First-principles data

At the MACE-MPA-0 (machine-learned potential) level, TiW in Cmmm (-3% biaxial strain in the (001) plane) shows a V/N of 16 Å³/atom.

At the HSE level, zinc oxide (ZnO) in #216 (under biaxial strain of -1.5% in the (111) plane) shows a computed energy band gap of 2.2 eV. As measured, unstrained ZnO (zinc blende, F-43m) has a band gap of 3.27 eV.